Computed values

ZnBi2O6 (zinc bismuth oxide) in P4_2/mnm, +3% biaxial strain in the (001) plane
functional: LAK
energy difference ΔE with respect to the unstrained lattice: 13.61 meV atom⁻¹
average in-plane normal stress (+ tensile, − compressive): 5.510 GPa

PbGeP2 in P3m1, -3.6% biaxial strain in the (0001) plane, other dimensions held
functional: r2SCAN+D3(BJ)
energy difference ΔE with respect to the unstrained lattice: 31.63 meV atom⁻¹
average in-plane normal stress (+ tensile, − compressive): -5.460 GPa

Sn3SiGe2 in Imm2, +2% biaxial strain in the (001) plane
functional: DFT-PBE
energy difference ΔE with respect to the unstrained lattice: 5.579 meV atom⁻¹
average in-plane normal stress (+ tensile, − compressive): 1.470 GPa

hafnium dioxide in P3_121, +1.5% shear strain between [11-20] and [1-100]
functional: PET-MAD-S 1.6 (machine-learned potential)
energy difference ΔE with respect to the unstrained lattice: 8.309 meV atom⁻¹
τ: 0.169 GPa

CaCdCl4 (calcium cadmium chloride), nanosheet, -3% uniaxial strain in its plane, at right angles to a shortest lattice vector
functional: RPBE
energy difference ΔE with respect to the unstrained lattice: 3.437 meV atom⁻¹
uniaxial stress (tension positive): -0.655 N/m

InGaZnO4 in R3m, -3.6% uniaxial strain along [0001]
functional: PET-OMAD-S+D3(BJ) (machine-learned potential)
energy difference ΔE with respect to the unstrained lattice: 8.395 meV atom⁻¹
axial stress under uniaxial loading (tensile positive): -6.327 GPa

Zn2SeTe in P3m1, +0.75% biaxial strain in the (11-20) plane
functional: Stillinger-Weber (force field)
energy difference ΔE with respect to the unstrained lattice: 1.113 meV atom⁻¹
average in-plane normal stress (+ tensile, − compressive): 0.930 GPa

2H-CuInO2 in P63/mmc, -3.6% biaxial strain in the (0001) plane, other dimensions held
functional: DFT (LDA)
energy difference ΔE with respect to the unstrained lattice: 32.30 meV atom⁻¹
average in-plane normal stress (+ tensile, − compressive): -11.74 GPa

intermetallic Co2NiIn in I4/mmm, +1.2% biaxial strain in the (001) plane
functional: PET-OMat-S (machine-learned potential)
energy difference ΔE with respect to the unstrained lattice: 1.801 meV atom⁻¹
average in-plane normal stress (+ tensile, − compressive): 1.754 GPa

InGa2P3 (indium gallium phosphide) in Cmc2_1, +1% uniaxial strain along [100]
functional: GFN1-xTB (tight binding)
energy difference ΔE with respect to the unstrained lattice: 0.708 meV atom⁻¹
axial stress under uniaxial loading (tensile positive): 0.967 GPa

SiGe in Pmma, -2% biaxial strain in the (100) plane
functional: DFT-PBE
energy difference ΔE with respect to the unstrained lattice: 9.942 meV atom⁻¹
average in-plane normal stress (+ tensile, − compressive): -3.661 GPa

HfSSe, sheet, -0.5% biaxial strain in its plane
functional: DFT (LDA)
energy difference ΔE with respect to the unstrained lattice: 0.882 meV atom⁻¹
mean in-plane 2D stress (positive = tensile): -0.498 N/m

Sn2GeSi in P-4m2, -1% biaxial strain in the (001) plane
functional: GFN1-xTB (tight binding)
energy difference ΔE with respect to the unstrained lattice: 1.239 meV atom⁻¹
average in-plane normal stress (+ tensile, − compressive): -0.708 GPa

tetragonal barium titanium oxide in P4mm, -2% biaxial strain in the (001) plane
functional: DFT-PBE
energy difference ΔE with respect to the unstrained lattice: 7.341 meV atom⁻¹
average in-plane normal stress (+ tensile, − compressive): -4.107 GPa

Pb3Si5 (lead silicide) in Pmm2, -1% biaxial strain in the (001) plane
functional: PET-OMat-S (machine-learned potential)
remark: doubtful: it relaxed to a cell whose proportions differ from the given one's by over 8%
energy difference ΔE with respect to the unstrained lattice: 0.798 meV atom⁻¹
average in-plane normal stress (+ tensile, − compressive): -0.427 GPa

β-germanium monotelluride, -3% biaxial strain in the (001) plane
functional: MACE-MPA-0 (machine-learned potential)
energy difference ΔE with respect to the unstrained lattice: 24.38 meV atom⁻¹
average in-plane normal stress (+ tensile, − compressive): -5.220 GPa

intermetallic WMo in Amm2, -0.75% uniaxial strain along [010]
functional: EAM (force field)
energy difference ΔE with respect to the unstrained lattice: 1.075 meV atom⁻¹
axial stress under uniaxial loading (tensile positive): -2.901 GPa

B11 TiCu, +1.6% uniaxial strain along [100]
functional: EAM (force field)
energy difference ΔE with respect to the unstrained lattice: 0.150 meV atom⁻¹
axial stress under uniaxial loading (tensile positive): 0.236 GPa

lead monoxide in Pmn2_1, +1.5% biaxial strain in the (010) plane
functional: rev-vdW-DF2
energy difference ΔE with respect to the unstrained lattice: 1.491 meV atom⁻¹
average in-plane normal stress (+ tensile, − compressive): 1.033 GPa

Zn2SnGeO6 in R3, +0.75% biaxial strain in the (0001) plane
functional: rigid-ion Morse (force field)
energy difference ΔE with respect to the unstrained lattice: 1.486 meV atom⁻¹
average in-plane normal stress (+ tensile, − compressive): 3.015 GPa

calcium nitride hydride in P-3m1, +3% shear strain between [11-20] and [1-100]
functional: PW91
energy difference ΔE with respect to the unstrained lattice: 2.134 meV atom⁻¹
τ: 1.379 GPa

B2 NiAl in Pm-3m, +0.8% biaxial strain in the (111) plane
functional: PET-OMat-S (machine-learned potential)
energy difference ΔE with respect to the unstrained lattice: 1.663 meV atom⁻¹
average in-plane normal stress (+ tensile, − compressive): 2.748 GPa

h-BN in P63/mmc, +3% uniaxial strain along [11-20]
functional: GFN1-xTB (tight binding)
energy difference ΔE with respect to the unstrained lattice: 18.96 meV atom⁻¹
axial stress under uniaxial loading (tensile positive): 21.71 GPa

W4SSe7 in P3m1, +3.6% uniaxial strain along [1-100]
functional: PET-MAD-S 1.6+D3(BJ) (machine-learned potential)
energy difference ΔE with respect to the unstrained lattice: 14.81 meV atom⁻¹
axial stress under uniaxial loading (tensile positive): 6.265 GPa